Within PBEsol+DMFT, HfO₁₀Sc₄Ti (No. 8) is found to have a maximum PM-phase persistent d-shell moment of 0.002 μ_B and an instantaneous d-shell moment (maximum over sites) of 1.163 μ_B.
Within PBEsol+DMFT, a slab model of the (100) surface of Fe₇Ni₃ (approx. thickness: 13 Å, orientation: {110} (parent cubic basis)) is found to have a maximum PM-phase persistent d-shell moment of 2.606 μ_B and an instantaneous d-shell moment (maximum over sites) of 2.807 μ_B.